low-density a-InGaZnO4 model with ρ = 4.75 g·cm⁻³, In atom (bonded to 5 O at 2.05 to 2.60 Å), defect-free, melt-quenched sample 7 by HSE06 on r2SCAN geometries (remark: such values missed their lab check, which had only other elements; a learned potential made the glass) -> quadrupole coupling C_Q of ¹¹⁵In -149 MHz